DFT results

When a crystalline Hf3ZrN4/a-Al2O3 gate stack, with 2 interfacial O atoms per nm² is calculated with r2SCAN with HSE06 band edges (remark: a learned potential made the glass; doubtful), the ΦBp is 4.783 eV.
When C2/c Cu6Sn5(100) on Fd-3m ZnAl2S4(110) is calculated with r2SCAN+rVV10 (remark: this method failed a lab check: work of separation), the ideal work of separation is 0.88 J/m^2.
When P4/nmm BaHCl(001) on Cmcm DyCl3(001) is calculated with r2SCAN+rVV10 with HSE06 band edges (remark: 4f levels left out), the barrier height for holes going from BaHCl to DyCl3 is 2.34 eV and the barrier height for electrons going from DyCl3 to BaHCl is 1.99 eV.
We ran r2SCAN+rVV10 on P-62m Pd2Si(11-21) on I-42d CuGaTe2(110) and found that its shortest interatomic distance across the interface is 2.37 Å and its interface dipole Δ is 0.53 eV.